Q: What does r²SCAN on HSE06 geometries give for S incorporated on the N sublattice complexed with Ge incorporated on the Al sublattice in wurtzite aluminium nitride (space group #186) (charge -1, spin 1/2, about Cs symmetry, nucleus: N with 4 Al at 1.86 to 1.91 Å, 3.16 Å from the atom with the most spin)?
A: The C_Q(¹⁴N) is -0.28 MHz and the N↑ − N↓ in the atom's Voronoi cell is 0.044 electrons.

Task: estimate the DFT (PBEsol) result for a Na adatom on Pd(100).
Answer: nearest Pd neighbor distance at the minimum-energy binding site 2.94 Å, adsorption height at the most stable site, measured from the clean surface's topmost atom 2.22 Å, Bader charge at the most stable site 0.82 e and absolute Hirshfeld spin moment of the adatom at its most stable site 0.00 μB

Q: What does r²SCAN+rVV10 with PBEsol's Born charges and ε∞ give for perovskite CaTiO3 with 1 In_Ti and 1 Nb_Ti substitutions in 8 formula units (lowest-energy config. found, stress = 0, SG P1, pseudocubic a ≤ b ≤ c, single domain, 0 K, const. strain) (remark: this method missed its lab check; the cell is polar, so this may be a frozen ferroelectric's response; r2SCAN+rVV10 overestimates undoped CaTiO3's permittivity)?
A: The smallest principal component of the static permittivity tensor is 82.0, the second-largest principal static dielectric constant is 147 and the largest principal component of the total (electronic + ionic) static dielectric tensor is 224.

Task: estimate the hybrid DFT (HSE06) result for the Mg vacancy complexed with Li incorporated on the Mg sublattice in B1 magnesia (charge -1, spin 1, about C2v symmetry, nucleus: O with 5 Mg at 1.99 to 2.06 Å, 3.04 Å from the atom with the most spin, mean of 2 alike).
Answer: isotropic ¹⁷O HFCC -0.93 MHz, uniaxial hyperfine constant b of the oxygen-17 nucleus (A∥ = a + 2b) -1.76 MHz, ¹⁷O quadrupolar coupling constant C_Q 1.21 MHz, quadrupole asymmetry parameter 0.24, N↑ − N↓ in the atom's Voronoi cell 0.018 electrons and l = 1 component of the spin population in the atom's PAW sphere 0.017 electrons

Task: estimate the DD-RSH-CAM result for Be incorporated on the Ti sublattice in tetragonal lead titanium oxide.
Answer: nearest-neighbor Be-O distance (charge state 0) 1.52 Å, Δr(Be) from the lattice site, q = 0 1.21 Å, nearest-neighbor Be-O distance (charge state -2) 1.52 Å and Δr(Be) from the lattice site, q = -2 0.88 Å

Q: What does PBEsol with spin-orbit coupling give for 1L CuAlP2S6 (CuInP2S6 prototype) (P up, relaxed from a polar starting geometry) (remark: not checked against measurements; another form is lower than the polar one)?
A: The valence band edge E_v(K) relative to the vacuum above the top surface is -5.674 eV and the Γ-point CB edge position vs. top vacuum level is -3.464 eV.

Task: estimate the r²SCAN on HSE06 geometries result for Cd incorporated on the Al sublattice in alpha-aluminium oxide (space group #167) (charge 0, spin 1/2, about C1 symmetry, nucleus: O with 3 Al at 1.87 to 2.01 Å and 1 Cd at 2.18 Å, with the most spin) (remark: in a test radical the isotropic part was over 25% off the all-electron value).
Answer: isotropic ¹⁷O HFCC -48.0 MHz and uniaxial hyperfine constant b of the oxygen-17 nucleus (A∥ = a + 2b) -42.4 MHz

Q: What does HSE06 on r²SCAN geometries give for amorphous MgSiO3 with one added Ir atom (net charge +3, Fermi energy at midgap, cell average over ground-state sites) (remark: not checked against measurements; a learned potential made the glass)?
A: The E_sol (ref. free Ir atom) is -1.37 eV.